r2SCAN meta-GGA predicts that a Ga atom (neighbours O at 1.80, 1.88 and 1.88 Å; nearest metal Ga at 2.67 Å; 1.84 Å from the defect) with the most spin in its sphere at an O vacancy holding one H (charge 0; as H on metal; the missing O was bonded to 3 Ga; nearest metals Ga at 1.5 Å, Ga at 1.8 Å, Ga at 2.1 Å, Ga at 3.2 Å and Ga at 3.7 Å) in Ga-Zn-O in the amorphous phase (Ga:Zn at. ratio 5:1) (remark: a learned potential made the glass; this form is never the stable one in HSE06) has a local s spin magnetization inside the PAW sphere of 0.083 electrons, a p contribution to the atom's net spin in its projector augmented-wave (PAW) sphere of 0.107 electrons and a local d spin magnetization in the PAW sphere of 0.011 electrons. r²SCAN molecular dynamics gives the recoil ejection of Si from the surface of structurally rearranged amorphous Si₃N₄ surface bearing NH₂ and NH groups (kick along the outward normal to the Si atom, which has 4 Si-N bonds to the surface and lies 3.29 Å below the highest atom, 1.16 nm² cell at 0 K, one trajectory after a recoil of 19.35 eV) (remark: a learned potential made the glass) an E⊥(Si) at t = 46.57 fs of 3.13 eV, an E⊥(Si) at t = 58.57 fs of 1.99 eV, an E⊥(Si) at t = 73.53 fs of 1.49 eV and an E⊥(Si) at t = 89.9 fs of 1.31 eV. r²SCAN on HSE06 geometries predicts that a Ge substitutional on N in GaN (charge +2, spin 3/2, about C3v symmetry, nucleus: N with 4 Ga at 1.90 to 1.97 Å, 3.25 Å from the atom with the most spin, mean of 6 alike) has a ¹⁴N NQCC of 0.44 MHz and a Voronoi spin population of the atom of 0.087 electrons. ωB97M-V//ωB97X-D3(BJ) predicts that the gas-phase dissociative electron attachment e⁻ + GeH3(NiPr2) → GeH3 + NiPr2⁻ (remark: not checked against measurements) has an Eth (thermochemical, 0 K) of 2.18 eV. r²SCAN+rVV10 predicts that the reaction HfCl4 → HfCl3* + Cl* (dissociative adsorption) on bare Si(100), with buckled dimers (p(2×2)) (1.18 nm² cell) has a ΔE_ZPE of the product state, referenced to the separated reactants of 0.04 eV. r2SCAN meta-GGA gives tin on gallium's site with extra hydrogen near the interface of amorphous SiO₂ on amorphous InGaZnO₄, model 2 (3.9 Å into the amorphous InGaZnO4 from interface 1) (remark: one site in one model; not checked against measurements) a passivation reaction energy referenced to H₂ molecules, with the Fermi level at mid-gap of amorphous InGaZnO₄ (negative = exothermic) of -1.32 eV. r²SCAN+rVV10 gives a top Zr atom (originally bonded to already come out onto the surface, 6.4 Å from its site, and has 6 F) carrying 2 hfac (the surface has 2 F fewer) on fluorinated monoclinic ZrO₂(1̄11) surface at a F coverage of 18.0 nm⁻² (in a rebuilt form of the surface, 1.33 nm² cell) (remark: crowded by its periodic images; the surface has many rebuilt forms, and lower ones may exist; the surface is metastable, as it has a lower form) a Bader net atomic charge (NAC) of Zr of 2.81 e, a net Bader charge of all ligands of -1.25 e, an outward relaxation of the Zr atom of -0.34 Å, a smallest bond length linking the zirconium atom to the surface of 2.14 Å and a no. of Zr-surface bonds left of 4. LAK on r²SCAN geometries gives a Ga atom (neighbours O at 1.85, 1.87, 1.93 and 1.95 Å; H at 1.77 Å; nearest metal Ga at 3.02 Å; 1.77 Å from the defect) at interstitial H (charge 0; as H on metal; nearest metals Ga at 1.8 Å, Ga at 1.9 Å, Ga at 2.4 Å, Ga at 2.9 Å and Ga at 3.0 Å) in Ga₂O₃ in the amorphous state (remark: a learned potential made the glass; the structure isn't a minimum in HSE06; this form is never the stable one in HSE06) a local s spin magnetization inside the PAW sphere of 0.009 electrons, a p contribution to the atom's net spin in its projector augmented-wave (PAW) sphere of 0.025 electrons and a local d spin magnetization in the PAW sphere of 0.029 electrons. HSE06 on r²SCAN geometries gives an In atom (neighbours O at 2.15, 2.16, 2.20, 2.26 and 2.27 Å; H at 1.78 Å; nearest metal Ga at 3.13 Å; 1.78 Å from the defect) at interstitial H (charge -1; as H on metal; nearest metals In at 1.8 Å, Zn at 1.8 Å, In at 2.8 Å, Zn at 2.8 Å and Zn at 3.0 Å) in amorphous In-Ga-Zn oxide (In:Ga:Zn = 3:1:2) (remark: such values missed their lab check, which had only other elements; a learned potential made the glass; usually not the lowest form at this charge; includes a lasting rearrangement of the glass) a C_Q(¹¹⁵In) of -280 MHz and a quadrupolar asymmetry of 0.47. RPBE ΔSCF on r²SCAN+rVV10 geometries gives a C atom (bonded to 2 H and 2 C) of intact adsorbed EtCOOH on bare C54-phase TiSi₂(001) (coverage 0.64 per nm²) (remark: not checked against measurements; the thin slab distorts; the surface is metastable, as it has a lower form; a bond of the surface opens) a core-level C 1s binding-energy shift (relative to C bonded to 2 H and 2 C in gaseous EtCOOH, after adding the adsorbate-free surface's work function) of -2.00 eV. HSE06 on r²SCAN+rVV10 geometries predicts that (Y, H) co-doped anatase TiO₂ (2 Y_Ti + 2 H_i in 8 f.u.) (lowest arrangement found, stress-free) (remark: the same calculation in r2SCAN+rVV10 missed its lab check; the anatase cell is partly reconstructed; these methods wrongly put other TiO2 phases below rutile) has a ΔE_tot w.r.t. the rutile-type phase of -79.8 meV per formula unit. r2SCAN meta-GGA gives decohesion between adjacent (0001) planes in hexagonal Ti in P6₃/mmc (cut between atomic planes 2.32 Å apart) (remark: in r2SCAN the structure is unstable, or nearly so, even before it's strained; r2SCAN probably overstates the clean faces' magnetism) an unrelaxed separation energy at an opening displacement of 0.15 Å of 0.064 J/m^2, an unrelaxed separation energy at an opening displacement of 0.3 Å of 0.234 J/m^2, an unrelaxed separation energy at an opening displacement of 0.45 Å of 0.483 J/m^2, an unrelaxed separation energy at an opening displacement of 0.6 Å of 0.786 J/m^2, an unrelaxed separation energy at an opening displacement of 0.8 Å of 1.239 J/m^2 and an unrelaxed separation energy at an opening displacement of 0.95 Å of 1.595 J/m^2. DLPNO-CCSD(T)/CBS//B3LYP-D4 plus ωB97M-V/SMD solvation gives neutral aqueous hydrolysis of B(OH)₂–OB(OH)₂ (a cluster mimicking B₂O₃) at the B–O bond (3 further explicit waters, in pure water, associative path) (remark: this method missed its lab check; the change with temperature is unreliable) a log10 of the pseudo-first-order Eyring rate constant per bond in s⁻¹ at 80 °C in pure water of 3.3 and a log10 of the pseudo-first-order Eyring rate constant per bond in s⁻¹ at 160 °C in pure water of 3.5. RPBE//rev-vdW-DF2 predicts that CH3CNH adsorbed on Rh(111) (remark: the same calculation in rev-vdW-DF2 missed its lab check) has a ΔEf (vs. CH₄(g), NH₃(g), H₂(g)) of 2.46 eV. LDA on r²SCAN geometries predicts that the (111) intrinsic stacking fault in cubic SiC in F4̄3m (under 3% compressive strain along the plane's normal, counting the work against that constant stress) has a fault-induced potential step ΔV (electron potential energy), crossing towards the cation face of 0.332 eV. r2SCAN meta-GGA gives a W interstitial in hexagonal WAl₅ in P6₃22 (remark: not checked against measurements; its lowest form is W on Al's site plus Al interstitial; may depend on the cell's size) an E_f,eff (300 °C, stoichiometric composition) of 6.25 eV and a pairing energy (positive means attraction) for W on Al's site and Al interstitial of 0.25 eV.